First-principles data

- PbLa$_3$Sb$_4$Se$_4$S$_8$ [P1, triclinic]: r²SCAN+rVV10 crystal density 5.61 g cm⁻³, formation energy with respect to competing phases 60 meV/atom, cohesive energy E$_c$ 4.24 eV/atom, density of states at the Fermi level 0.13 per eV per atom
- Mg$_4$TeSe$_3$ [P-3m1, trigonal]: hybrid DFT (HSE06) computed smallest valence-to-conduction band separation at the same k-point 2.06 eV, computed band gap in the presence of spin-orbit coupling 1.36 eV
- Ir$_8$Zn$_{24}$B [P-1, triclinic]: DFT (r2SCAN) crystal density 11.54 g cm⁻³, formation energy with respect to competing phases 69 meV/atom, cohesive energy E$_c$ 3.17 eV/atom, density of states at the Fermi level 0.31 per eV per atom
- Hf$_7$SnO$_{16}$ [P1, triclinic]: DFT (r2SCAN) G-modulus 95 GPa, modulus of elasticity in tension 248 GPa
- Sr$_3$Cu$_3$Mn$_2$O$_4$S$_3$ [P2, monoclinic], element: Cu, temperature: 600, vacancies: 0: PET-OMat corrected by r²SCAN, by classical dynamics (remark: from a line fitted to a curved Arrhenius plot) Cu diffusion activation energy E$_a$ (pristine crystal, MD with a DFT-corrected MLIP) 0.19 eV
- CdS$_2$ [P2$_1$/c, monoclinic]: r²SCAN+rVV10 ΔH$_f$ -0.49 eV/atom
- Sc$_5$As$_2$ [Cmcm, orthorhombic]: DFT (r2SCAN) B$_0$ 81 GPa
- Co$_3$NiPd$_2$ [Pm, monoclinic]: DFT (r2SCAN) G-modulus 65 GPa, modulus of elasticity in tension 175 GPa
- Ta$_3$Ir$_4$Al$_2$Sb$_3$ [Fmm2, orthorhombic]: r²SCAN+rVV10 B$_0$ 189 GPa
- Ti$_2$PSe$_2$(0001) surface [P6$_3$mc, hexagonal], another cut: DFT (r2SCAN) surface energy 0.06 J/m2
- Ti$_8$Mo$_3$Ge$_4$C$_9$ [R-3m, rhombohedral]: DFT-PBEsol V/N 11.7 Å^3/atom
- CsAgHfTe$_3$(10-2) surface [P2$_1$/m, monoclinic]: r²SCAN+rVV10 surface energy 0.38 J/m2
- Ti$_2$NbO$_6$ [P4$_2$/mnm, tetragonal]: r²SCAN+U maximum on-site magnetic moment 0.33 μB, magnetic polarization J 0.12 T, absolute spin polarisation at the Fermi level 100 %, energy change from FM to the most stable non-FM ordering 23 meV per magnetic atom
- Sm$_3$Sb$_5$O$_{12}$ [I-43m, cubic]: hybrid DFT (HSE06) (remark: 4f levels left out) computed smallest valence-to-conduction band separation at the same k-point 4.26 eV
- PbMgI$_4$(20-1) surface [P2/m, monoclinic]: r²SCAN+rVV10 surface energy 0.19 J/m2
- Sc4Ti3WN8 [Pmmn]: DFT (r2SCAN) magnetic moment per atom 0.00 μB per atom
- SnV2Br6 [P2/m]: r²SCAN+rVV10 crystal density 4.41 g cm⁻³, cohesive energy E$_c$ 3.52 eV/atom
- Ca$_8$Ga$_{12}$O$_{25}$(O$_2$) [Cmm2, orthorhombic], (100) slab: DFT (r2SCAN) surface energy 1.25 J/m2
- LaMoO$_5$ [P-1, triclinic]: DFT (r2SCAN) magnetic moment per atom 0.00 μB per atom
- Ga2Al7 [R-3m], (0001) surface: DFT (r2SCAN) surface energy 0.57 J/m2
- In$_2$AlAs$_3$ [Pmn2$_1$, orthorhombic]: r²SCAN+rVV10 crystal density 5.09 g cm⁻³, formation energy with respect to competing phases 12 meV/atom, cohesive energy E$_c$ 3.47 eV/atom
- BaCaH$_4$ [P4/nmm, tetragonal]: DFT (r2SCAN) formation energy with respect to competing phases 27 meV/atom
- Ta$_4$Al$_2$C$_3$ [P-3m1, trigonal]: DFT (r2SCAN) ΔH$_f$ -0.57 eV/atom
- Fe$_3$As$_2$ [C2/m, monoclinic]: DFT (r2SCAN) maximum on-site magnetic moment 2.92 μB, magnetic polarization J 0.80 T, absolute spin polarisation at the Fermi level 11 %, energy change from FM to the most stable non-FM ordering -39.6 meV per magnetic atom
- Rb$_4$Ag$_{33}$ [P-3, trigonal]: r²SCAN+rVV10 V/N 24.5 Å^3/atom
- CsTbTeI$_2$ [Pnma, orthorhombic]: r²SCAN+rVV10 ΔH$_f$ -1.73 eV/atom
- CaZn$_2$Sb$_2$ [P-3m1, trigonal]: HSEsol ΔH$_f$ -0.56 eV/atom
- LiLaBi$_4$O$_{12}$ [P2$_1$/m, monoclinic]: r²SCAN+rVV10 magnetic moment per atom 0.00 μB per atom
- Sc$_3$AsTe [P4/nmm, tetragonal]: DFT (r2SCAN) G-modulus 44 GPa, modulus of elasticity in tension 107 GPa
- CuGa$_3$O$_6$(100) surface [Cm, monoclinic]: r²SCAN+U (remark: may be polar) surface energy 0.75 J/m2
- MnFeGa$_2$ [P4/mmm, tetragonal]: DFT (r2SCAN) V/N 13.4 Å^3/atom
- Sr3Mg3Te2O12 [Ia-3d]: r²SCAN+U, scaled to measurement E$_{em}$(Mn²⁺) from r²SCAN+U 2.39 eV